Simulation summary

According to rev-vdW-DF2, MoCl5(ads) → MoCl4(ads) + Cl(ads) on Mo(321) at a CO precoverage of 7.2 nm⁻² (cell cross-section 1.11 nm^2) (remark: this method missed its lab check on clean surfaces' barriers; the layer rearranges into a higher form than its reference, and a lower one may exist; the clean surface's value is doubtful) has an E_TS(covered) − E_TS(clean), both relative to the gas phase of 2.77 eV.

According to RPBE//rev-vdW-DF2, the reaction Ru(Me-amd)2(CO)2* → Ru(Me-amd)(CO)2* + Me-amd* on Ru(0001) precovered with 1.3 Me-amd per nm² (1.59 nm² cell, Me-amd: N,N'-dimethylacetamidinate) (remark: the search may have missed a lower arrangement of the layer; the clean surface was searched harder than the layer; it binds differently on the clean surface) has an E_TS(covered) − E_TS(clean), both relative to the gas phase of 1.08 eV.

According to optB88-vdW//rev-vdW-DF2, the reaction Ni(dmap)2* → Ni(CH3N(CH3)CHCH(CH3)O)(dmap)* + H* on Ni/Si-terminated NiSi(111) precovered with 3.9 CH3 per nm² (1.54 nm² cell, dmap: 1-dimethylamino-2-propoxide) (remark: the same calculation in rev-vdW-DF2 missed its lab check on clean surfaces' barriers; the layer rearranges into a higher form than its reference, and a lower one may exist; the clean surface was searched harder than the layer) has an E_TS(covered) − E_TS(clean), both relative to the gas phase of 1.94 eV.

According to optB88-vdW//rev-vdW-DF2, the reaction IrCp(CO)2* → Ir(cyclo[CCHCHCHCH])(CO)2* + H* on Ir(111) precovered with 5.6 NH per nm² (1.61 nm² cell) (remark: the same calculation in rev-vdW-DF2 missed its lab check on clean surfaces' barriers; the layer has a lower arrangement that the search missed; counts from the reactant's rearranged layer; the top may be too high, as its layer is in a higher form than the reactant's; the search may have missed a lower arrangement of the layer; it binds differently on the clean surface) has an E_TS(covered) − E_TS(clean), both relative to the gas phase of 1.66 eV.

At the optB88-vdW//rev-vdW-DF2 level, Rh(acac)3* -> Rh(acac)2* + acac* on Rh(211), NH precoverage 5.6 per nm² (1.78 nm² cell, acac: acetylacetonate) (remark: the same calculation in rev-vdW-DF2 missed its lab check on clean surfaces' barriers; DFT didn't follow the whole path; it binds differently on the clean surface; the clean surface's value is doubtful) shows an E_TS(covered) − E_TS(clean), both relative to the gas phase of 1.50 eV.

At the RPBE//rev-vdW-DF2 level, the reaction Si2Cl6* → 2 SiCl3* on Si-terminated IrSi(011) (axes b < a < c) precovered with 5.1 F per nm² (cell cross-section 1.57 nm^2) (remark: only an estimate, as no saddle converged; the clean surface's value is doubtful) shows an E_TS(covered) − E_TS(clean), both relative to the gas phase of 2.12 eV.

According to RPBE//rev-vdW-DF2, the decomposition of WOF4* to WF4* + O* over silicon-terminated tetragonal WSi2(112) with preadsorbed chlorine (6.4 atoms/nm²) (cell cross-section 1.24 nm^2) (remark: the layer has a lower arrangement that the search missed; the saddle has no imaginary mode on a rigid slab; the surface itself rearranges; may include a further rebuilding of the surface; it binds differently on the clean surface; the clean surface's value is doubtful) has an E_TS(covered) − E_TS(clean), both relative to the gas phase of 1.28 eV.